DFT results

When GeCl4 adsorbed on α-cristobalite SiO2(101) with 2.4 OSiMe3 and 2.4 OH per nm² (coverage 0.61 per nm², intact) is calculated with HSE06-D3//r2SCAN+rVV10 (remark: not checked against measurements; distant slab atoms move, so it may depend on the cell's size; one of several forms of this termination), the adsorption energy (negative if bound) is -0.48 eV. When XeF2 adsorbed on Si(100)-(2×1), with one Cl on each dimer atom (coverage 0.85 per nm², intact) is calculated with ωB97M-V//r2SCAN+rVV10 (remark: not checked against measurements; at best metastable, as a reacted form is lower in r2SCAN+rVV10), the adsorption energy (negative if bound) is -0.39 eV. When CF adsorbed on the clean α-Al₂O₃(0001) surface (associative (non-dissociative) adsorption at 0.73 nm⁻²) is calculated with r2SCAN+rVV10 in VASP (remark: not checked against measurements; at best metastable, as a reacted form is lower in r2SCAN+rVV10), the adsorption energy (negative if bound) is -1.76 eV.